Calculated properties

Q: What does one-shot HSE06 on r²SCAN+rVV10 orbitals and geometries give for a substrate-free HfO$_2$ film with a thickness of 4 cation layers, cut parallel to the (001) plane of the polar Pca21 crystal (polar axis c, bare, faces named by its polarization as cut) (remark: not checked against measurements; the film left that phase as it relaxed, and what it became depends on the search; the k-mesh can miss a band edge)?
A: The ionization energy I at the face with positive polarization charge is 8.00 eV, the VBM depth below the vacuum level of the negative polar face is 8.00 eV, the E$_{vac}$ − E$_{CBM}$ at the positive polar face is 2.25 eV, the χ (P⁻ surface) is 2.25 eV and the calculated band gap (counting any surface states) is 5.76 eV.

Task: estimate the r²SCAN+rVV10 result for a free-standing (010) film of 6 cation layers cut from monoclinic (P21/c) Hf0.5Zr0.5O2 (Hf and Zr in alternate planes, with 2 HF taken up on each face per 27 Å² cell) (remark: not checked against measurements; sensitive to the arrangement of H; the k-mesh can miss a band edge).
Answer: two-surface average ionization energy (IE) 7.66 eV, χ (mean of both faces) 3.23 eV and calculated band gap (counting any surface states) 4.44 eV

Q: What does one-shot HSE06 on r²SCAN+rVV10 orbitals and geometries give for an unsupported 8-cation-layer ZrO$_2$ (011) slab cleaved from the monoclinic P21/c phase (with 1 H2O taken up on each face per 38 Å² cell) (remark: this method missed its lab check; sensitive to the arrangement of H; the k-mesh can miss a band edge)?
A: The bulk-referenced ionization potential (average of the two surfaces) is 6.89 eV.

Task: estimate the HSE06 on r²SCAN+rVV10 geometries result for a substrate-free ultrathin film of anatase-type TiO$_2$ (parent space group I41/amd, (112) orientation, 6 cation layers) (with 4 H2O taken up on each face per 29 Å² cell) (remark: not checked against measurements; some molecules are loosely bound and turn easily; sensitive to the arrangement of H; the k-mesh can miss a band edge).
Answer: two-surface average ionization energy (IE) 8.09 eV, χ (mean of both faces) 4.17 eV and calculated band gap (counting any surface states) 3.92 eV